crystal & symmetry & method & remark & E − E(P31c) [meV/atom] \\
\hline
willemite-II Si3N4 & I-43d & GGA-PBE & - & 96.87 \\
γ-Ge3N4 & - & PBE+D3 & doubtful: it includes the strain energy of another functional's geometry & 22.82 \\
spinel Sn3N4 & Fd-3m & GGA-PBE & doubtful: it includes the strain energy of another functional's geometry & -85.41 \\